Calculated properties

GaInTeS2 (Cmc21, no. 36) by HSE06+D3(BJ) => electron effective mass 0.20 m_0
Ti2PdNi3Al2 (P-4m2) by r2SCAN-L => mean atomic volume 13 Å³/atom
VGdO4 (P4/nbm, no. 125), -1% uniaxial strain along [110] by MACE-MPA-0+D3(BJ) (machine-learned potential) => wavenumber of the lowest-lying optical phonon at the Brillouin zone centre (negative if imaginary) 82.01 1/cm
AlPt2CdBa (I-4m2, no. 119) by HSE06 hybrid DFT => computed band gap Eg 0.0 eV
PbSiO4 (P2221, no. 17) by AM05 => mean atomic volume 19 Å³/atom
AgNaF2 (C2/m, no. 12) by DFT (PBEsol) => static εr 5
Sn3Ni2Cu4Sb3 (R32, no. 155), +1% biaxial strain in the (11-20) plane by DFT-LDA => mean atomic volume 18 Å³/atom
Ca6Mg2Cu3Ag (I4mm) by BEEF-vdW => E_form -0.1 eV/atom
Ca2Rh3Sb (R-3m) by HSE06 hybrid DFT => mean atomic volume 19 Å³/atom
InScHf (P4/nmm, no. 129) by PET-OMat-S (machine-learned potential) => mean atomic volume 24 Å³/atom
TiLi2MgSe4 (I-4, no. 82) by r2SCAN meta-GGA => electron effective mass 2.01 m_0
In4Al2NSbAs4 (Pm) by PET-MAD-S 1.6 (machine-learned potential) => wavenumber of the lowest-lying optical phonon at the Brillouin zone centre (negative if imaginary) 32.67 1/cm